Computed values

LDA gives ZrTi2O in Cmmm, no. 65 a formation energy of -1.72 eV per atom.
GGA-PBEsol predicts that SrPdIn in C2/m, no. 12 has a volume of 24.8 Å³ per atom.
GGA-PBEsol gives B4P2AsSb in R3m, no. 160 (remark: without LO-TO splitting) a highest zone-center phonon of 796 cm⁻¹.
PBEsol+D3(BJ) predicts that ordered SrZn2Al0.5Ga0.5Ge in Amm2, no. 38 has a formation energy of -0.40 eV per atom.